Task: estimate the PBE result for Zr2Be (space group I4/mmm, tetragonal).
Answer: net magnetic moment μ 0.00 μB per atom

Task: estimate the r2SCAN result for GeCl2 (space group Pnma, orthorhombic).
Answer: net magnetic moment μ 0.00 μB per atom

Q: What does r2SCAN give for K2LiPb6 (space group P-3m1, trigonal)?
A: The net magnetic moment μ is 0.00 μB per atom.

Q: What does r2SCAN+rVV10 give for WSi2As2P2 (space group R3m, rhombohedral)?
A: The net magnetic moment μ is 0.00 μB per atom.

Q: What does r2SCAN+rVV10 give for SrLaNbO4 (space group I4mm, tetragonal)?
A: The net magnetic moment μ is 0.00 μB per atom.

Q: What does HSE06 give for Sr2Hg2PbBi (space group P3m1, trigonal)?
A: The net magnetic moment μ is 0.00 μB per atom.

Q: What does r2SCAN give for BaPd4As4 (space group I4/m)?
A: The net magnetic moment μ is 0.00 μB per atom.

Q: What does r2SCAN give for LiIn2SbO6 (space group R3, rhombohedral)?
A: The net magnetic moment μ is 0.00 μB per atom.

Task: estimate the r2SCAN result for Ca2TiV2F18 (space group P-1).
Answer: net magnetic moment μ 0.00 μB per atom

Q: What does PBEsol give for SrLa4Ti4O15 (space group P-3c1, trigonal)?
A: The net magnetic moment μ is 0.00 μB per atom.

Q: What does r2SCAN give for Na3Ga5S6 (space group C2/m, monoclinic)?
A: The net magnetic moment μ is 0.00 μB per atom.

Task: estimate the r2SCAN result for LiTi2Si2 (space group P4/mbm, tetragonal).
Answer: net magnetic moment μ 0.00 μB per atom

Q: What does r2SCAN give for KAg2As (space group Pmmn, orthorhombic)?
A: The net magnetic moment μ is 0.00 μB per atom.

Task: estimate the r2SCAN result for LiFe2Ir2P12 (space group C2/m, monoclinic).
Answer: net magnetic moment μ 0.00 μB per atom

Task: estimate the r2SCAN result for LaHgCd (space group P-6m2).
Answer: net magnetic moment μ 0.08 μB per atom

Task: estimate the r2SCAN result for Rb2NiTe2 (space group Immm, orthorhombic).
Answer: net magnetic moment μ 0.00 μB per atom

Task: estimate the r2SCAN+rVV10 result for Na2GeSe3 (space group Cmc21).
Answer: net magnetic moment μ 0.00 μB per atom

Q: What does PBE give for Th3Ga (space group Cmcm, orthorhombic)?
A: The net magnetic moment μ is 0.00 μB per atom.

Task: estimate the r2SCAN+rVV10 result for PtSeS (space group R3m, rhombohedral).
Answer: net magnetic moment μ 0.00 μB per atom

Task: estimate the r2SCAN result for Sc2BeZn (space group Fm-3m, cubic).
Answer: net magnetic moment μ 0.00 μB per atom

Q: What does r2SCAN give for Ca3Cd2In (space group P4/mmm)?
A: The net magnetic moment μ is 0.00 μB per atom.

Q: What does r2SCAN give for TiRu2Al2 (space group I4/mmm, tetragonal)?
A: The net magnetic moment μ is 0.00 μB per atom.

Task: estimate the PBE result for Hf2RuPd (space group Fm-3m, cubic).
Answer: net magnetic moment μ 0.00 μB per atom

Task: estimate the r2SCAN result for Hf2CS (space group R-3m).
Answer: net magnetic moment μ 0.00 μB per atom

Task: estimate the r2SCAN result for Cs2OsO4 (space group Cmc21).
Answer: net magnetic moment μ 0.00 μB per atom

Task: estimate the r2SCAN result for BaAu2H4 (space group P-3m1, trigonal).
Answer: net magnetic moment μ 0.00 μB per atom

Task: estimate the r2SCAN+rVV10 result for LuTe2 (space group P4/nmm, tetragonal).
Answer: net magnetic moment μ 0.00 μB per atom

Task: estimate the r2SCAN+rVV10 result for KSbBr4 (space group C2/c, monoclinic).
Answer: net magnetic moment μ 0.00 μB per atom

Task: estimate the r2SCAN result for LuSbO4 (space group P2/c, monoclinic).
Answer: net magnetic moment μ 0.00 μB per atom

Q: What does r2SCAN+rVV10 give for Pb3O2(OH)2 (space group C2/c)?
A: The net magnetic moment μ is 0.00 μB per atom.

Task: estimate the r2SCAN+rVV10 result for ordered K0.25Li0.75NbO3 (space group R3, rhombohedral).
Answer: net magnetic moment μ 0.00 μB per atom

Q: What does r2SCAN+rVV10 give for RbS2 (space group C2, monoclinic)?
A: The net magnetic moment μ is 0.00 μB per atom.